## EtCpH on Ru(10$\bar{1}$5), EtCpH: 1-ethylcyclopentadiene
detailed balance with unit sticking on optB88-vdW//rev-vdW-DF2 results
remark: the same calculation in rev-vdW-DF2 missed its lab check on binding energies
common logarithm of the desorption rate coefficient k$_{des}$ in s⁻¹ at 200 °C: -12.7
common logarithm of the desorption rate coefficient k$_{des}$ in s⁻¹ at 300 °C: -7.2
common logarithm of the desorption rate coefficient k$_{des}$ in s⁻¹ at 400 °C: -3.4

## isolated Ca⁰–Hg⁰ atom pair, lowest electronic state found, relative to the separate atoms
scalar-relativistic ωB97M-V results
remark: not checked against measurements
potential energy of interaction with the atoms 0.3 Å apart: 9123.7 eV
potential energy of interaction with the atoms 0.35 Å apart: 6135.6 eV
potential energy of interaction with the atoms 0.4 Å apart: 4234.4 eV
potential energy of interaction with the atoms 0.45 Å apart: 2997.4 eV
potential energy of interaction with the atoms 0.5 Å apart: 2180.6 eV
potential energy of interaction with the atoms 0.6 Å apart: 1233.3 eV